## HfRh3In2 (Cmmm)
DFT (PBEsol) results
ΔHf: -0.7 eV/atom

## Zr4PtCu (P4/mmm, No. 123), substitutional aluminum on the platinum site (Al_Pt), substitution level 1/4
r2SCAN meta-GGA results
a-axis lattice constant: 3.237 Å
cell length c: 11.37 Å
mean dopant–neighbour distance over the 8 closest atoms: 2.945 Å
change in average atomic volume: 0.673 %

## Sc3RhCo2 (101) surface (P4/mmm, No. 123), film thickness 11.8 Å
N12 results
spin polarization P close to the Fermi level: 14.41 %
maximum atom-resolved spin moment: 1.140 Bohr magnetons

## CuGe2P3 (Cc, No. 9), neutral antisite germanium on the phosphorus sublattice (Ge_P) (site 2 of 3), 36-atom supercell, elemental reference states
DFT (PBEsol) results
ΔEf: 0.5 eV

## Co3Ni3Si4 (Pmm2, No. 25), neutral silicon vacancy (V_Si) (site 2 of 4), 30-atom host supercell
HSE06 hybrid DFT results
N(E) within ~0.4 eV of EF: 0.255 states/eV per atom
spin polarization P close to the Fermi level: -2.87 %
total spin magnetic moment of the cell: 15.33 Bohr magnetons
maximum atom-resolved spin moment: 1.865 Bohr magnetons

## HfSn2SiO8 (Immm, No. 71)
r2SCAN meta-GGA results
electron effective mass: 0.33 m0

## TiCu8 (I4/mmm)
PBEsol+DMFT results
long-time d-shell moment in the paramagnet (maximum over sites): 0.400 Bohr magnetons
maximum short-time (τ = 0) d-shell moment: 1.693 Bohr magnetons
quasiparticle mass enhancement: 1.164

## ordered MgPbS1.75Se0.25 (C2/m, No. 12), neutral sulfur vacancy (V_S) (site 4 of 4), 32-atom supercell, elemental reference states
r2SCAN meta-GGA results
ΔEf: 2.8 eV